{"compound": "PdSrP", "space_group": "P63/mmc", "method": "AM05", "density of states within about 0.2 eV of the Fermi energy [states/eV per atom]": 0.572}
{"compound": "TiCoPtAl", "space_group": "Pmma", "system": "-0.75% uniaxial strain along [010]", "method": "r²SCAN", "density of states within about 0.2 eV of the Fermi energy [states/eV per atom]": 0.573, "E_strain [meV atom⁻¹]": 0.282, "tension-positive uniaxial stress [GPa]": -0.918}
{"compound": "NbMoSe2Te2", "space_group": "P3m1", "method": "rVV10", "density of states within about 0.2 eV of the Fermi energy [states/eV per atom]": 0.602}
{"compound": "MnTiTe4", "space_group": "P-3m1", "method": "LDA", "density of states within about 0.2 eV of the Fermi energy [states/eV per atom]": 0.610, "spin polarisation near the Fermi level [%]": -32.68, "highest spin magnetic moment among all atomic sites [Bohr magnetons]": 2.336, "E_MCA (positive: easy axis, negative: easy plane) [meV atom⁻¹]": 0.272, "magnetocrystalline anisotropy energy density (positive for an easy axis) [MJ/m³]": 1.865, "orbital magnetic moment μ_L of the most magnetic species [Bohr magnetons]": 0.053}